Calculated properties

Calculations on the gas-phase dissociation Si(SiH3)Cl → Si(SiH3) + Cl with CCSD(T)//ωB97X-D3(BJ) (remark: not checked against measurements) yield a bond dissociation energy (BDE) at 0 K of 4.27 eV.

Calculations on the gas-phase dissociation IrMe → Ir + CH3 with PBE0-D3(BJ)//ωB97X-D3(BJ) (remark: not checked against measurements) yield a bond dissociation energy (BDE) at 0 K of 2.76 eV.

Calculations on the removal of one oxygen atom from an isolated NbOF molecule to leave NbF with ωB97M-V//ωB97X-D3(BJ) (remark: not checked against measurements) yield a bond dissociation energy (BDE) at 0 K of 7.35 eV.

Calculations on the removal of one iodine atom from an isolated IrOI molecule to leave IrO with PBE0-D3(BJ)//ωB97X-D3(BJ) (remark: not checked against measurements; a ground state's spin is unsure) yield a bond dissociation energy (BDE) at 0 K of 2.81 eV.

Calculations on the Be–F bond in gas-phase BeF with B2GP-PLYP-D3(BJ)//ωB97X-D3(BJ) (remark: not checked against measurements) yield a bond dissociation energy (BDE) at 0 K of 5.88 eV.

With B2GP-PLYP-D3(BJ)//ωB97X-D3(BJ), we obtain for the gas-phase dissociation Pt(C2H4)(CO)3 → Pt(CO)3 + C2H4 (remark: not checked against measurements) a bond dissociation energy (BDE) at 0 K of 0.45 eV.

With ωB97M-V//ωB97X-D3(BJ), we obtain for the La–Cl bond in gas-phase LaCl (remark: not checked against measurements; includes a large, rough spin-orbit shift; a ground state's spin is unsure; spin-contaminated; an atom's spin-orbit lowering may be too small) a bond dissociation energy (BDE) at 0 K of 5.11 eV.

With PBE0-D3(BJ)//ωB97X-D3(BJ), we obtain for the removal of one oxygen atom from an isolated SO2 molecule to leave SO (remark: not checked against measurements) a bond dissociation energy (BDE) at 0 K of 5.31 eV.